First-principles data

formula & symmetry & method & m$_e$* (DOS) [m_e] & effective density of states in the conduction band at room temperature [per cm³] & splitting between the lowest CB and the next like-spin CB [eV] & effective mass of holes [m_e] & hole DOS effective mass [m_e] & VB effective density of states at room temperature [per cm³] \\
\hline
cubic MnCaO$_2$ & Fd$\bar{3}$m & r²SCAN+U & 0.38 & 5.8e+18 & 0.19 & 2.3 & 8.8 & 6.5e+20 \\